near-interface Si dangling bond (three O neighbours) with an extra F, SiO₂ on Si(001) model 2, 2.6 Å into the amorphous SiO2 from interface 1
functional: HSE06
remark: one site in one model; its depth differs with its charge; the site was built around H, so may be tight; a lower structure may be missing; not checked against measurements
fluorine binding energy referenced to the free atom for a Fermi level at the silicon valence band edge (positive when bound): 6.96 eV

F-decorated V_N near the interface between Si₃N₄ and the polar GaN surfaces, 3.9 Å into the GaN from interface 1, the Ga face, (0001), of GaN against Si3N4
functional: r2SCAN
remark: one site in one model; not checked against measurements
energy gain on capture of a free F atom (positive if bound) without change of the charge state +2: 6.43 eV
energy gain on capture of a free F atom (positive if bound) without change of the charge state +1: 4.28 eV
energy gain on capture of a free F atom (positive if bound) without change of the charge state 0: 4.61 eV
binding energy (BE) relative to gas-phase atomic F (EF − E_VBM = 0 in GaN, positive means bound): 6.34 eV
binding energy relative to an isolated F atom with the Fermi level at midgap of GaN (positive = bound): 5.16 eV
binding energy with respect to free atomic fluorine for a Fermi level at the GaN conduction-band edge (positive means favourable): 4.61 eV